[HSE06 on r²SCAN+rVV10 geometries] zinc blende GaN with Sr on 16.7% of the cation sites and Hf on 16.7% of the cation sites, stress-free, one quasi-random Ga32Sr8Hf8N48 cell (remark: this method missed its lab check): computed band gap (counting any defect levels) = 2.4 eV
[DFT (r2SCAN)] interstitial Si near the interface of HfO2/SiO2 on Si(001), 2.6 Å into the amorphous SiO2 from interface 1, the upper (001) face of Si against SiO2, bonded to 2 O at charge +2, bonded to 1 O + 2 Si at charge -2 (remark: one site in one model; includes a wider rearrangement of the stack; the defect moves or rebonds away from this site; the same calculation in HSE06 missed its lab check): effective correlation energy U (charge 0) = 1.74 eV